Within BEEF-vdW, Ca2CoCuO4 in Immm (Immm order with 50% unlike pairs) is found to have a near-Fermi-level density of states (DOS, window half-width ≈ 0.4 eV) of 0.535 states/eV per atom, a spin polarization ratio near the Fermi energy of -32.75 % and a largest local spin magnetic moment μ_spin of 2.362 μB.